Task: estimate the r2SCAN+rVV10 result for a Br atom (bonded to 3 Rh of the surface; one of 2 alike) of reacted Br2 (split into 2 × Br (on Rh)) on clean Rh(111) surface (adsorbate coverage of 1.01 per nm²) (remark: other products may be lower).
Answer: length of the shortest bond from bromine to surface rhodium 2.53 Å, length of the longest bond from bromine to surface rhodium 2.56 Å and perpendicular height above the outermost heavy atom of the adsorbate-free substrate 2.0 Å